Simulation summary

At the GFN1-xTB (tight binding) level, B<sub>2</sub>NP [Cm, no. 8] (-2.4% uniaxial strain along [001]) shows an elastic strain energy of 6.679 meV per atom and a uniaxial tensile stress (negative in compression) of -8.697 GPa.
At the DFT (LDA) level, MnP-type PdSi [Pnma] shows a near-Fermi-level density of states (DOS, window half-width ≈ 0.4 eV) of 0.265 states/eV per atom.
According to GFN1-xTB (tight binding), SnGe [R3m] (+0.5% biaxial strain in the (0001) plane) has a V/N of 29 A^3/atom.
According to DFT (r2SCAN), Pb3SeTe2 [P3m1] has a formation energy from the elements of -0.4 eV/atom.